Computed values

Crystal, Symmetry, Case, Method, Remark, Ballistic conductance normalised to width [G₀/nm], Ballistic electrical conductance divided by cross-section area [×10¹⁵ S/m²], Bulk-normalized ballistic conductance per area, σ/σ_bulk (same constant τ), G↑/(G↑ + G↓) in the ballistic limit (↑ = majority spin) [%]
hexagonal Al3Ir, #194, "freestanding (0001) thin film (t = 1.16 nm), 9 atomic layers, both faces Al-terminated and cut 1.32 Å above the next Al/Ir layer, 300 K, current along [1-100]", RPBE on rescaled r2SCAN geometries, not checked against measurements, 5.99, 0.395, 1.55, 1.75, 68